r2SCAN+rVV10 gives HfO2 in the antipolar orthorhombic phase, space group Pbca (No. 61) (coherent with the (101) plane of the polar phase at -2% biaxial strain, in its own most stable orientation) an effective coordination number around Hf of 6.8, a mean bond length of hafnium atoms of 2.121 Å, an effective coordination number around O of 3.4 and a mean bond length of oxygen atoms of 2.119 Å.
r2SCAN+rVV10 gives P21/c-Hf0.5Zr0.5O2 (epitaxially strained to the (011) plane of the polar phase at +2% biaxial strain, in its own lowest-energy orientation, single Hf16Zr16O64 SQS) an effective coordination number around Hf of 6.7, a mean bond length of hafnium atoms of 2.126 Å, an effective coordination number around Zr of 6.7, a mean bond length of zirconium atoms of 2.137 Å, an effective coordination number around O of 3.4 and a mean bond length of oxygen atoms of 2.127 Å.
r2SCAN+rVV10 predicts that polar orthorhombic (Pca21) HfO2 with uncompensated vacancies on 1.56% of the O sites ((111) film at -2% biaxial strain, Hf32O63 cell) has an effective coordination number around Hf of 6.7, a mean bond length of hafnium atoms of 2.115 Å, an effective coordination number around O of 3.4 and a mean bond length of oxygen atoms of 2.114 Å.
r2SCAN+rVV10 gives the monoclinic P21/c phase of Hf0.5Zr0.5O2 with 1.56% uncompensated vacancies on the O sublattice (epitaxially strained to the (001) plane of the polar phase at 0% biaxial strain, in its own lowest-energy orientation, single Hf16Zr16O63 SQS) an effective coordination number around Hf of 6.7, a mean bond length of hafnium atoms of 2.127 Å, an effective coordination number around Zr of 6.5, a mean bond length of zirconium atoms of 2.136 Å, an effective coordination number around O of 3.4 and a mean bond length of oxygen atoms of 2.131 Å.